Calculated properties

- Mo(110) surface with a 1/2 ML (2×1) oxygen overlayer in threefold sites, Hf atom (bonded to 4 O, and to 2 O of the surface) of intact adsorbed Hf(OMe)4, adsorption density 0.89 nm⁻²: PBEsol ΔSCF on r2SCAN+rVV10 geometries (remark: not checked against measurements; less sure for a transition metal in a compound) core-level Hf 4f7/2 binding-energy shift (relative to Hf bonded to 4 O in gaseous Hf(OMe)4, after adding the adsorbate-free surface's work function) -0.13 eV
- hydroxylated (-111) face of monoclinic-phase HfO2 bearing 2.3 terminal and 2.3 bridging OH groups per square nanometer, surface Hf atom (bonded to 6 O, and to N of the adsorbate; 1.5 Å below the adsorbate-free surface's top heavy atom; one of 2 alike) beside intact adsorbed SiH2(NHtBu)2, adsorption density 0.76 nm⁻²: r2SCAN ΔSCF on r2SCAN+rVV10 geometries (remark: its lab check passed, but had no case like this; less sure for a transition metal in a compound) XPS chemical shift of Hf 4f7/2 from the substrate component -0.05 eV, initial-state contribution to the Hf 4f7/2 core-level shift relative to the substrate peak -0.09 eV, Hf 4f7/2 core-level shift from the substrate line (final-state part only) 0.04 eV
- (2×2)-O/Ru(0001) (0.25 ML, hcp hollow), Hf atom (bonded to 3 N and 5 C, and to O of the surface) of intact adsorbed HfCp(NMe2)3, adsorption density 0.99 nm⁻²: r2SCAN ΔSCF on r2SCAN+rVV10 geometries (remark: not checked against measurements; less sure for a transition metal in a compound) core-level Hf 4f7/2 binding-energy shift (relative to Hf bonded to 3 N and 5 C in gaseous HfCp(NMe2)3, after adding the adsorbate-free surface's work function) 0.50 eV, initial-state part of the Hf 4f7/2 shift (relative to Hf bonded to 3 N and 5 C in gaseous HfCp(NMe2)3, after adding the adsorbate-free surface's work function) 2.28 eV, final-state (screening) part of the Hf 4f7/2 shift (relative to Hf bonded to 3 N and 5 C in gaseous HfCp(NMe2)3, after adding the adsorbate-free surface's work function) -1.78 eV
- α-cristobalite SiO2(101) with 4.9 single silanols per nm², Hf atom (in C7H12HfNO; bonded to O, N and 5 C, and to O of the surface) of the adsorbed product of the step O-Hf(C5H5)(NMe2)2* + H2O → O-Hf(C5H5)(NMe2)(OH)* + HNMe2 (earlier: HfCp(NMe2)3 binds at O-H and loses NMe2 as HNMe2), coverage 0.61 per nm²: HSE06 ΔSCF on r2SCAN+rVV10 geometries (remark: not checked against measurements; the product may have lower forms; less sure for a transition metal in a compound) Hf 4f7/2 core-electron binding energy shift (ΔCEBE) from Hf attached to 3 N and 5 C in gaseous (C5H5)Hf[N(CH3)2]3 1.32 eV
- bare RuAl (110) substrate, Hf atom (bonded to 3 N and C, and to Ru and Al of the surface) of intact adsorbed HfCp(NMe2)3, adsorption density 1.00 nm⁻²: r2SCAN ΔSCF on r2SCAN+rVV10 geometries (remark: not checked against measurements; partly dissociated, with a bond stretched by over 18%; at best metastable, as a reacted form is lower; less sure for a transition metal in a compound) core-level Hf 4f7/2 binding-energy shift (relative to Hf bonded to 3 N and 5 C in gaseous HfCp(NMe2)3, after adding the adsorbate-free surface's work function) -0.78 eV, initial-state part of the Hf 4f7/2 shift (relative to Hf bonded to 3 N and 5 C in gaseous HfCp(NMe2)3, after adding the adsorbate-free surface's work function) 1.38 eV, final-state (screening) part of the Hf 4f7/2 shift (relative to Hf bonded to 3 N and 5 C in gaseous HfCp(NMe2)3, after adding the adsorbate-free surface's work function) -2.16 eV
- β-Si3N4(0001) with 6.0 NH2 and 6.0 NH per nm², Hf atom (in C6H19HfN4; bonded to 3 N, and to 2 N of the surface) of the adsorbed product of the step N-Hf(NEtMe)3* + N2H4 → N-Hf(NEtMe)2(NHNH2)* + HNEtMe (earlier: Hf(NEtMe)4 binds at N-H and loses NEtMe as HNEtMe), coverage 0.67 per nm²: PBEsol ΔSCF on r2SCAN+rVV10 geometries (remark: not checked against measurements; the product may have lower forms; less sure for a transition metal in a compound) Hf 4f7/2 binding energy minus that of Hf coordinated to 4 N in gas-phase TEMAHf -1.01 eV
- bare GaN (10-10) substrate, Hf atom (in C6H18HfN3; bonded to 3 N, and to 2 N of the surface) of the adsorbed product of the step Hf(NMe2)4 → Hf(NMe2)3* + NMe2*, adsorption density 1.01 nm⁻²: HSE06 ΔSCF on r2SCAN+rVV10 geometries (remark: not checked against measurements; the product may have lower forms; less sure for a transition metal in a compound) shift of the Hf 4f7/2 core-electron binding energy (CEBE) from that of Hf bonded to 4 N in an isolated Hf(NMe2)4 molecule 1.08 eV
- hydroxylated α-Al2O3(0001) termination with 15.3 μ-OH/nm², Hf atom (bonded to 4 O, and to O of the surface) of intact adsorbed Hf(OEt)4, adsorption density 0.73 nm⁻²: PBEsol ΔSCF on r2SCAN+rVV10 geometries (remark: not checked against measurements; less sure for a transition metal in a compound) core-level Hf 4f7/2 binding-energy shift (relative to Hf bonded to 4 O in gaseous Hf(OEt)4) -0.50 eV